DFT results

fluorine-covered α-cristobalite SiO2(101) at 4.9 F atoms/nm², etch step (*O)3SiF + CF3(g) → (*O)2SiF(CF3) + *O• (CF3• breaking the Si-O back bond, from the Si side), 1.63 nm² supercell; transition-state theory on RPBE//r²SCAN+rVV10 (remark: r2SCAN+rVV10 missed its lab check on barriers; a lower path may exist; semilocal DFT tends to lower or remove radicals' barriers); log base 10 of the number of barrier crossings per second per open site from the gas at 25 °C and 1 Torr -42.8; log base 10 of the number of barrier crossings per second per open site from the gas at 250 °C and 1 Torr -23.6; log base 10 of the number of barrier crossings per second per open site from the gas at 600 °C and 1 Torr -13.2